Within r²SCAN+rVV10, the reaction Mg-O-H* + ZrCl4 → Mg-O-ZrCl3* + HCl (next cycle's ligand exchange; following O-H* + MgCp2 → O-Mg(C5H5)* + CpH and then O-Mg(C5H5)* + H2O → O-Mg(OH)* + CpH; the grafted Mg is bonded to two O and one OH of the surface) on α-cristobalite SiO2(101) slab with 4.9 single Si–OH groups per square nanometer of surface (1.63 nm² cell) (remark: not checked against measurements; the reference surface relaxed to a lower form; the starting fragment isn't quite the equation's; the surface rearranged as it relaxed) is found to have a reaction energy (from the separated reactants to the separated products) of -0.30 eV.
CH3C(CH)NCCHN* → CH2C(CH)NCCHN* + H* on Co/Si-terminated CoSi2(110) was studied in r²SCAN+rVV10//rev-vdW-DF2 (remark: not checked against measurements), where its reaction energy (each species adsorbed separately) equals 0.19 eV.
The etch step (*F)(*P)(*PF)2InF2 → the surface without it + InF3(g) (InF3 leaving; once the site has reacted with 3 F2) on pristine InP(110) surface (1.47 nm² cell) was studied in r²SCAN+rVV10 (remark: not checked against measurements; it's only for a move to another site; other bonds change too), where its reaction energy (to the adsorbed products, before desorption) equals 0.51 eV.
Within rev-vdW-DF2, AlH(CH3)2(ads) → Al(CH3)2(ads) + H(ads) on RuAl(100) (Al termination, Cl precoverage 5.6 nm⁻²) (1.07 nm² cell) (remark: this method puts whole depositions too far uphill; the search may have missed a lower arrangement of the layer) is found to have a reaction energy (each species adsorbed separately) of -0.06 eV.